Calculated properties

Calculations on ordered Mg0.5Zn0.5Si0.5Ge0.5O3 (space group R3) with LDA (remark: doubtful: it includes the strain energy of another functional's geometry) yield an excess enthalpy over a mechanical mixture of R3 MgZnGe2O6 and R3 MgZnSi2O6 of 4.930 meV/atom.